Computed values

Within r2SCAN ΔSCF, an O atom (neighbours Ga at 1.87 Å (which has 4 O), Ga at 1.89 Å (4 O), Ga at 2.04 Å (4 O); 2.21 Å from the defect) at an O vacancy holding two H (charge 0; as two H on metals; the missing O was bonded to 2 In and 2 Ga; nearest metals Ga at 1.8 Å, In at 2.1 Å, Ga at 2.4 Å, In at 2.5 Å and In at 3.6 Å) in amorphous InGaZnO4 (cooled at 270 K/ps) (remark: not checked against measurements; a learned potential made the glass) is found to have a core-electron binding energy shift ΔCEBE of O 1s from the O mean in the defect-free film of 0.61 eV.